Calculated properties

| formula | symmetry | theory | formation enthalpy [eV atom⁻¹] |
|---|---|---|---|
| In2GeTe3 | Immm, No. 71 | r2SCAN | -0.2 |
| PbSn3O8 | R-3 | r2SCAN+rVV10 | -1.7 |
| TiHfN2 | R-3m, No. 166 | PBEsol | -1.9 |
| ZrHfHgSrO6 | Pc, No. 7 | r2SCAN | -3.0 |